When ordered TaSi0.5Ge0.5 (space group Pmm2, no. 25) is calculated with MACE-MPA-0 (machine-learned potential), the mean atomic volume is 16.0 Å³ per atom.